Li₄Ba₄BiSb₃ in I4mm
functional: r2SCAN
remark: doubtful
mean electron effective mass: 0.58 m_e

Cs₂PdH₄ in P4₂/mnm
functional: r2SCAN
mean electron effective mass: 1.15 m_e

AlIn5Ga6O18 in P1
functional: r2SCAN
mean electron effective mass: 0.35 m_e

Mg₄Ge₂SnSiN₈ in C2
functional: r2SCAN
mean electron effective mass: 0.26 m_e

TiSnPtS₆ in Cm, freestanding sheet, layer count 2
functional: rVV10
remark: doubtful
mean electron effective mass: 1.82 m_e

TiSnGe₂O₈ in Immm
functional: r2SCAN
mean electron effective mass: 1.13 m_e

AlVO4 in Cmcm
functional: HSE06
mean electron effective mass: 2.26 m_e

In₂Ga₂S₃Se in Cm
functional: SCAN
mean electron effective mass: 0.19 m_e

SrCaNCl in R3m
functional: r2SCAN
mean electron effective mass: 0.57 m_e

Mg₆SeS₅ in Pm
functional: PBEsol
mean electron effective mass: 0.24 m_e

TeSe₂ in C2/m, freestanding sheet, layer count 3
functional: LDA
mean electron effective mass: 0.20 m_e

Si₄SOSe₆ in Cm
functional: HSE06+D3
mean electron effective mass: 0.92 m_e

FrK₂Au₃Bi₂ in R-3m
functional: r2SCAN
mean electron effective mass: 0.23 m_e

Ge₂STe in Pmc2₁, freestanding sheet, layer count 2
functional: SG4
remark: doubtful: the result may have an error that comes from the set-up or the analysis
mean electron effective mass: 0.51 m_e

Pb₄Sn₄Te₅Se₃ in Cm
functional: SOGGA11
mean electron effective mass: 0.20 m_e

Sr₂SiO₄ in P2₁/m
functional: PBEsol
mean electron effective mass: 0.44 m_e